{"formula": "In2CTe", "sg": "R3m", "case": "bismuth replacing tellurium, 1 of 7 replaced", "xc": "DFT-PBEsol", "energy of substitution [eV]": 1.14}
{"formula": "Ti4O5", "sg": "I4/m", "case": "nitrogen replacing oxygen (5-fold site), 1 of 20 replaced", "xc": "DFT-PBE", "energy of substitution [eV]": 1.49}
{"formula": "ZrTiO4 (zirconium titanate)", "sg": "Pmc21", "case": "phosphorus replacing oxygen (next to 1 Ti and 2 Zr), 1 of 16 replaced", "xc": "RPBE", "remark": "doubtful: it includes the strain energy of another functional's geometry", "energy of substitution [eV]": 6.11}
{"formula": "Ga4In2P5As", "sg": "P1", "case": "hafnium replacing indium (next to 1 As and 3 P), 1 of 4 replaced", "xc": "MACE-MPA-0+D3(BJ) (machine-learned potential)", "energy of substitution [eV]": -0.17}
{"formula": "InTlP2", "sg": "Cm", "case": "cadmium replacing indium, biaxial ε∥ = -2% in (11-20) ({110} in cubic indices), 1/9 substitution", "xc": "DFT-PBE", "energy of substitution [eV]": 0.84}
{"formula": "Ge5SiN8", "sg": "R-3m", "case": "gallium replacing germanium (4-fold site), 1 of 10 replaced", "xc": "PET-OMat-S (machine-learned potential)", "energy of substitution [eV]": 0.40}
{"formula": "Al4Sr", "sg": "I4/mmm", "case": "zirconium replacing strontium, 1 of 5 replaced", "xc": "DFT-PBE", "energy of substitution [eV]": 1.87}
{"formula": "chalcopyrite zinc germanium arsenide", "sg": "I-42d", "case": "silicon replacing arsenic, 1-in-16 doping, with +3% equibiaxial strain parallel to (001)", "xc": "DFT-PBEsol", "remark": "doubtful", "energy of substitution [eV]": 1.12}
{"formula": "TaHfB2", "sg": "P4/mmm", "case": "silicon replacing boron (next to 4 Hf and 2 Ta), 1 of 16 replaced", "xc": "PET-MAD-S 1.6 (machine-learned potential)", "energy of substitution [eV]": 1.08}
{"formula": "NbTiC2", "sg": "R-3m", "case": "nitrogen replacing carbon, 1 of 14 replaced", "xc": "DFT-PBEsol", "energy of substitution [eV]": -1.69}
{"formula": "BiInCa4", "sg": "P4mm", "case": "scandium replacing calcium (next to 1 Bi, 8 Ca and 4 In), 1 of 16 replaced", "xc": "DFT-PBE", "energy of substitution [eV]": 0.94}
{"formula": "NiCo2Fe3", "sg": "P-3m1", "case": "platinum replacing nickel, 1 of 6 replaced", "xc": "PET-OMat-S (machine-learned potential)", "energy of substitution [eV]": -0.25}
{"formula": "Ti2CN", "sg": "P4/mmm", "case": "germanium replacing carbon, 1 of 8 replaced", "xc": "DFT-PBEsol", "energy of substitution [eV]": 4.33}
{"formula": "Pb4S3Se", "sg": "P4/mmm", "case": "P substituting for S (site 1 of 2), 1 in 12", "xc": "LAK", "remark": "doubtful: it includes the strain energy of another functional's geometry", "energy of substitution [eV]": 2.46}
{"formula": "Al2S3 (aluminium sulphide)", "sg": "Cc", "case": "iodine replacing sulfur (site 3 of 3), 1 of 18 replaced", "xc": "DFT (r2SCAN)", "remark": "doubtful: it includes the strain energy of another functional's geometry", "energy of substitution [eV]": 2.80}
{"formula": "BiLi", "sg": "P4/mmm", "case": "silver replacing bismuth, 1 of 16 replaced", "xc": "DFT-PBEsol", "remark": "doubtful", "energy of substitution [eV]": 0.56}
{"formula": "Sn2SSe3", "sg": "P3m1", "case": "phosphorus replacing sulfur, 1 of 4 replaced", "xc": "SevenNet-l3i5+D3(BJ) (machine-learned potential)", "energy of substitution [eV]": 1.47}
{"formula": "ZrHf3Se5Te3", "sg": "Pm", "case": "chlorine replacing selenium (site 2 of 5), 1 of 10 replaced", "xc": "SevenNet-0+D3(BJ) (machine-learned potential)", "energy of substitution [eV]": -0.63}
{"formula": "AlScN2", "sg": "Cm", "case": "titanium replacing scandium (site 3 of 3), 1 of 6 replaced", "xc": "TPSS", "remark": "doubtful: it includes the strain energy of another functional's geometry", "energy of substitution [eV]": 1.23}
{"formula": "CuAu-type GaInP2", "case": "tin replacing indium, 1 of 8 replaced", "xc": "DFT-PBE", "energy of substitution [eV]": 1.18}
{"formula": "LiC6", "sg": "Cmmm", "case": "nitrogen replacing carbon, 1 of 24 replaced", "xc": "PBE+D3", "remark": "doubtful: it includes the strain energy of another functional's geometry", "energy of substitution [eV]": 1.34}
{"formula": "WMo2S5Se", "sg": "P3m1", "case": "vanadium replacing tungsten, 1 of 4 replaced", "xc": "PBE+D3(BJ)", "energy of substitution [eV]": -0.22}
{"formula": "Al5GaN3P3", "sg": "Cm", "case": "germanium replacing aluminum (site 1 of 5), 1 of 15 replaced", "xc": "DFT-PBE", "energy of substitution [eV]": 3.04}
{"formula": "CdMgSSe", "sg": "P3m1", "case": "lithium replacing cadmium, 1 of 9 replaced", "xc": "PET-OMat-S (machine-learned potential)", "energy of substitution [eV]": -0.59}